Crystal, Space group, System, Functional, Remark, Result
α-quartz SiO2(10-10) with 7.6 × 10¹⁴ vicinal silanols cm⁻², -, "etch step (*O)2SiF2 + HF(g) + NH3(g) → (*O)SiF3 + *OH + NH3(g) (HF breaking the Si-O back bond, with NH3 as the proton's relay; once the site has reacted with 1 HF), periodic slab with a lateral area of 1.31 nm²", rev-vdW-DF2//r2SCAN+rVV10, r2SCAN+rVV10 missed its lab check on barriers; a better way to the gas may need less; a lower path may exist; a proton is already shared or passed in the adsorbed state, "overall energy barrier (largest increase from any state to a subsequent one, including desorption) 1.66 eV"
intermediate of the gas-phase ligand exchange Ti(N(CH3)2)4 + SiH2Cl2 → TiH(N(CH3)2)3 + SiHCl2N(CH3)2, -, "on the singlet surface, new bonds made with the old ones still present", ωB97X-D3(BJ), -, Ti–N distance (bond broken in the reaction) 2.15 Å; titanium-nitrogen bond order from Mayer analysis for the bond that the reaction breaks 0.47; Si–H distance (bond broken in the reaction) 1.61 Å; silicon-hydrogen bond order from Mayer analysis for the bond that the reaction breaks 0.57; Ti–H separation for the bond created by the reaction 1.91 Å; Ti-H Mayer bond order (bond formed by the reaction) 0.34
amorphous gallium zinc oxide with an atomic Ga:Zn ratio of 1:1, -, "O atom (bonded to 1 Ga and 3 Zn; 2.28 Å from the defect) at interstitial H (charge -1; as H on metal; nearest metals Ga at 1.5 Å, Zn at 2.1 Å, Ga at 2.7 Å, Zn at 2.9 Å and Ga at 3.1 Å)", HSE06 on r2SCAN geometries, "such values missed their lab check; a learned potential made the glass; usually not the lowest form at this charge; includes a lasting rearrangement of the glass; the sign means little, as η is near 1", ¹⁷O quadrupolar coupling constant C_Q 2.31 MHz
zeta-niobium pentoxide, -, "F_O defect, Wyckoff position 8f, coordinated by 2 Nb at 1.94 Å on average", HSE06, the host's gap is unsure; this method missed its lab check, (+/0) thermodynamic transition level below the conduction band edge 0.30 eV
decomposition of Si3H8* to SiH3SiHSiH3* + H* over Co/Si-terminated CoSi(100) in the presence of coadsorbed CO (3.4 nm⁻²), -, simulation cell of 1.17 nm² in the surface plane, harmonic transition-state theory on optB88-vdW//rev-vdW-DF2, "the same calculation in rev-vdW-DF2 missed its lab check on clean surfaces' barriers; the barrier may be too low, as DFT didn't follow the whole path", decadic logarithm of the reactive sticking coefficient at 300 °C in the absence of blocking by the layer 0.0
"(Sr, Zr) co-doped layered hexagonal GaN with 12.5% Sr and 12.5% Zr on the cation sites, layers held flat", -, "stress-free, Ga36Sr6Zr6N48 SQS supercell, one configuration", HSE06 on r2SCAN+rVV10 geometries, this method missed its lab check, computed energy band gap (counting any defect levels) 2.1 eV
Ni-site Ag at the [1-10] symmetric tilt Σ3 (111) grain boundary in CsCl-type NiAl, -, area per solute atom of 0.57 nm², PBEsol, not checked against measurements, "minimum segregation energy over all sites, relative to a substitutional site in bulk NiAl (negative if bound) -0.28 eV"
amorphous indium gallium oxide with an atomic In:Ga ratio of 2:1, -, "12 O atoms (those within 4 Å of the defect) at an O vacancy (charge +2; the missing O was bonded to 3 In; nearest metals In at 2.2 Å, In at 2.3 Å, In at 2.5 Å, In at 3.4 Å and In at 3.4 Å)", r²SCAN, "not checked against measurements; a learned potential made the glass; without the cell's charged background, about 0.2 eV higher per unit of positive charge", mean initial-state ΔE_B(O 1s) relative to the same atoms with no defect 0.29 eV
wurtzite gallium nitride, No. 186, "Fe_Ga-Li_i, charge 0, spin 2, about Cs symmetry, nucleus: Li with 3 N at 1.89 to 1.98 Å, 1 Fe at 2.33 Å and 5 Ga at 2.34 to 2.45 Å, part of the defect, 2.33 Å from the atom with the most spin", HSE06, -, isotropic hyperfine constant a(⁷Li) -0.55 MHz; lithium-7 axial hyperfine parameter (A∥ − a_iso)/2 2.05 MHz; e²qQ/h for ⁷Li -0.28 MHz; η 0.16; atomic spin population (Voronoi partitioning) -0.001 electrons; p contribution to the site's PAW-sphere spin magnetisation -0.001 electrons
clean 2×1-reconstructed Si0.5Ge0.5(001) surface, -, "band of the antisymmetric B-H stretch of BH2 bonded to Si (one mode per cell) at the reacting site after the step BH3(g) → BH2* + H* (at the two atoms of one dimer (bare Si and bare Si)), lateral cell size 2.5 nm²", r2SCAN+rVV10, not checked against measurements; the product may have lower forms, IR intensity per cell from the dynamic dipole normal to the surface 0.1 km/mol
layered hexagonal (held flat) Al0.75Sc0.25N with Mg on 4.17% of the cation sites and Zr on 4.17% of the cation sites, -, "stress-free, one quasi-random Al32Sc12Zr2Mg2N48 cell", PBEsol, not checked against measurements, lattice parameter a 3.432 Å; c 4.279 Å
OsAl, No. 221, "Ti_Os defect, chemical potentials bounded by the elemental phases or spontaneous vacancy formation, competing compounds not considered", RPBE on r2SCAN geometries, not checked against measurements, heat of solution of bulk titanium at the Os-rich limit -0.21 eV; heat of solution of bulk titanium at the Al-rich limit -0.94 eV
C on O's site with added H near the interface of amorphous SiO2 on β-Ga2O3(-201), -, "at a depth of 3.2 Å inside the β-Ga2O3, measured from interface 1", HISS, one site in one model; a metastable level in HSE06; the passivant doesn't stay bonded at the defect; includes a wider rearrangement of the stack; an unsure charge correction; its depth differs with its charge; the same calculation in HSE06 missed its lab check, (+7/+5) CTL referenced to the VBM of β-Ga2O3 3.99 eV; (+5/+4) CTL referenced to the VBM of β-Ga2O3 5.15 eV
"bare Ge(100), with buckled dimers (p(2×2))", -, "C atom (bonded to 3 H and N; one of 3 alike) of intact adsorbed NMe3, coverage 0.78 per nm²", PBEsol ΔSCF on r2SCAN+rVV10 geometries, -, "C 1s binding energy (referenced to the vacuum level of the adsorbate-free surface, calibrated to one measured line) 290.87 eV"
"amorphous multicomponent oxide with In, Ga and Zn cations in a mole ratio of 2:1:2", -, "O atom (neighbours In at 2.02 Å (which has 5 O), In at 2.16 Å (5 O), In at 2.24 Å (4 O); 3.88 Å from the defect) at an O vacancy holding one H (charge -1; as H on metal; the missing O was bonded to 3 In and 1 Ga; nearest metals Ga at 1.8 Å, In at 2.2 Å, In at 2.4 Å, In at 2.5 Å and Ga at 3.4 Å)", r2SCAN ΔSCF, "not checked against measurements; a learned potential made the glass; it may ionize in a larger cell; metals trap two of the electrons, and in HSE06 such forms are almost never as stable as charge +1; without the cell's charged background, about 0.2 eV higher per unit of positive charge", O 1s XPS binding energy shift vs. the mean over O atoms in the defect-free film -0.84 eV
Si dangling bond back-bonded to three C atoms near the interface of SiO2 on the polar (0001) and (000-1) faces of 4H-SiC, -, "0.8 Å into the 4H-SiC from interface 1, the Si face, (0001), of 4H-SiC against SiO2, total charge 0, reaction: Si-H + H′2 → Si-H′ + HH′", RPBE + transition-state theory with a kT/h prefactor, one path at one site in one model; an end point may not be fully relaxed; the products have a lower arrangement; the same calculation in HSE06 missed its lab check, common logarithm of the zero-point-corrected back-reaction rate in s⁻¹ at 125 °C -18.3; common logarithm of the zero-point-corrected back-reaction rate in s⁻¹ at 400 °C -5.3